DFT results

Compound & Space group & Case & measured & Theory & Remark & Result \\
\hline
Cs$_2$Al$_2$Sb$_2$S & No. 12 & - & - & DFT-PBEsol & - & harmonic average of the effective mass of holes over crystal directions 0.398 m₀; VRH shear modulus G 14.96 GPa; VRH Young's modulus 36.86 GPa; Poisson's ratio from the Hill-averaged bulk and shear moduli 0.232; v$_L$ (polycrystal) 3.164 km/s \\
Mg$_2$AgGaSe$_4$ & No. 121 & under +3.38% shear between [100] and [001] & - & HISS & - & theoretical direct band gap 2.872 eV \\
GaNbO4 & P2/c & - & - & DFT-HSE06 & - & theoretical direct band gap 4.804 eV \\
Mg$_2$Cd$_2$HgTe$_5$ & No. 44 & biaxial ε$_∥$ = -0.8%, (100) plane & - & MACE-MPA-0 (machine-learned potential) & - & atomic volume 36 Å³ per atom \\
Y$_2$Ni$_2$Cu & No. 71 & - & - & DFT-r2SCAN & without LO-TO splitting & maximum zone-center phonon frequency (no LO-TO splitting) 205 cm⁻¹ \\
ordered InP$_{0.5}$As$_{0.5}$ & No. 160 & biaxial ε$_∥$ = +3%, (0001) plane & - & SCAN0 & doubtful: the step to a band edge, which was taken from another method's bands, may not hold here & theoretical electronic band gap 1.0 eV \\
V$_3$TiC$_2$Ge$_2$ & No. 156 & - & - & HSE03 & doubtful & D(E) averaged from about 0.2 eV below to about 0.2 eV above E$_F$ 0.404 states/eV per atom \\
CaSe & No. 160 & - & - & PET-MAD-S 1.6 (machine-learned potential) & - & atomic volume 27 Å³ per atom \\
NiBi$_2$ & No. 12 & uniaxially strained by +2.4% along [001], zero transverse strain & - & DFT-r2SCAN & - & D(E) averaged from about 0.2 eV below to about 0.2 eV above E$_F$ 0.473 states/eV per atom; E(ε) − E(0) 2.754 meV per atom; σ$_{uniaxial}$ (tensile > 0) 1.492 GPa \\
Nb$_5$VAl$_2$ & No. 139 & - & - & DFT-HSE06 & - & ΔH$_f$ -0.2 eV/atom \\
Zn3S2Se & Imm2 & - & - & DFT (LDA) & - & ΔH$_f$ -0.9 eV/atom \\
HgIn$_4$Sb$_4$S & No. 160 & ε_[1$\bar{1}$00] = -1%, uniaxial & - & DFT-r2SCAN & without LO-TO splitting & maximum zone-center phonon frequency (no LO-TO splitting) 299 cm⁻¹ \\
Sn$_3$Si$_6$C & No. 44 & - & - & HSE12s & - & D(E) averaged from about 0.2 eV below to about 0.2 eV above E$_F$ 0.097 states/eV per atom \\
SnO$_2$ & No. 62 & at the lattice parameters of TiO$_2$ & unstrained SnO2 (tetragonal, P42/mnm): band gap 3.6 eV & DFT-HSE06 & - & theoretical electronic band gap 4.0 eV \\
Ga3AlAs2Sb2 & P3m1 & - & - & PET-MAD-S 1.6 (machine-learned potential) & without LO-TO splitting & maximum zone-center phonon frequency (no LO-TO splitting) 366 cm⁻¹ \\
BaCaIn2N2 & Imma & - & - & DFT-r2SCAN & - & lowest zone-center optical phonon frequency (negative if imaginary) -98.67 cm⁻¹ \\
BaMgAg$_2$Al & No. 119 & - & - & N12 & - & atomic volume 24 Å³ per atom \\
TiF3 & Pm-3m & - & - & DFT-PBEsol & - & lowest zone-center optical phonon frequency (negative if imaginary) 188.4 cm⁻¹ \\
Hg$_2$ZnTe$_3$ & No. 44 & - & - & DFT-r2SCAN & - & lattice constant a 4.528 angstrom; cell parameter along the b axis 13.59 angstrom; cell parameter along the c axis 6.433 angstrom; D$_{calc}$ 7.128 g/cm³; average nearest-neighbor distance 2.714 angstrom \\
SbSO & I4/mmm & - & - & r2SCAN+D3(BJ)-ATM+SOC & - & atomic volume 17 Å³ per atom \\
InGa$_2$P$_2$Sb & No. 8 & - & - & OFR2 & - & D(E) averaged from about 0.4 eV below to about 0.4 eV above E$_F$ 0.060 states/eV per atom \\
Ta2Nb3Mn & R-3m & - & - & MACE-MPA-0 (machine-learned potential) & - & lowest zone-center optical phonon frequency (negative if imaginary) 99.49 cm⁻¹ \\
Al2AsSb & P-4m2 & -0.5% uniaxial strain along [110] & - & PBEsol+D3(BJ) & - & theoretical electronic band gap 0.6 eV \\
Cu$_2$CdPbS$_2$Se$_2$ & No. 5 & - & - & SG4 & - & atomic volume 23 Å³ per atom \\
Nb2MoAu & Fm-3m & - & - & DFT-PBEsol & doubtful: the average over energy may be far from the value at the Fermi level itself, and can even change the other way & D(E) averaged from about 0.2 eV below to about 0.2 eV above E$_F$ 0.974 states/eV per atom \\
Hf$_3$S$_5$Se & No. 8 & - & - & rev-vdW-DF2 & doubtful: it includes the strain energy of another functional's geometry & ΔH$_f$ -1.7 eV/atom \\
ZnN$_6$ & No. 5 & biaxial ε$_∥$ = -2.4%, (001) plane & - & PET-OMat-S (machine-learned potential) & - & atomic volume 15 Å³ per atom \\
CsPbBr2Cl & Cmc21 & - & - & PET-OMat-S (machine-learned potential) & - & atomic volume 39 Å³ per atom \\
PbHg3S2Te2 & R3m & - & - & DFT-r2SCAN & - & D$_{calc}$ 7.133 g/cm³; average nearest-neighbor distance 2.723 angstrom; lattice constant a 4.374 angstrom; cell parameter along the c axis 47.56 angstrom; mean distance between the lead site and the 4 closest atoms 3.165 angstrom \\
GaAl$_2$N$_3$ & No. 129 & pressurized to 5 GPa & - & DFT-PBEsol & - & lowest zone-center optical phonon frequency (negative if imaginary) 151.9 cm⁻¹; κ$_l$,avg (300 K) 24.63 W m⁻¹ K⁻¹; κ$_L$ perpendicular to c at 300 K 28.04 W m⁻¹ K⁻¹; c-axis component of the lattice thermal conductivity tensor at 300 K 17.82 W m⁻¹ K⁻¹; average lattice thermal conductivity of the isotopically pure crystal at 300 K 24.77 W m⁻¹ K⁻¹ \\
PbSiN2 & I-42d & on the lattice of CaSiN2 & - & B3PW91 & - & theoretical electronic band gap 1.3 eV \\
HfTi2S6 & P-31m & -0.5% biaxial strain in the (0001) plane & - & HSE06+D3(BJ) & - & theoretical electronic band gap 0.7 eV \\